First-principles data

- La4GdSe5 (R-3m): r²SCAN+rVV10 states at the Fermi level 0.58 per eV per atom
- VWB3 (Cmcm): DFT (r2SCAN) states at the Fermi level 0.36 per eV per atom
- YNi2Al3 (P6/mmm): DFT (r2SCAN) states at the Fermi level 0.47 per eV per atom
- Sr2Au3Zn4In (P-4m2): DFT (r2SCAN) states at the Fermi level 0.48 per eV per atom
- CuBSe2 (C2/m): DFT (r2SCAN) states at the Fermi level 0.16 per eV per atom
- ThCoSn (P-62m): DFT (r2SCAN) states at the Fermi level 0.27 per eV per atom
- SrNiCu3 (Cmcm): DFT (r2SCAN) states at the Fermi level 0.44 per eV per atom
- Ba2Pd5Ag5 (Pmmm): DFT (r2SCAN) states at the Fermi level 0.22 per eV per atom
- Zr4CuZn (P4/mmm): DFT (r2SCAN) states at the Fermi level 0.79 per eV per atom
- ScHf5N5 (C2/m): DFT (r2SCAN) states at the Fermi level 0.34 per eV per atom
- Ca2Zn3Ga4Ge (P-4m2): DFT (r2SCAN) states at the Fermi level 0.22 per eV per atom
- Y6CoIn2 (Imm2): DFT (r2SCAN) states at the Fermi level 0.48 per eV per atom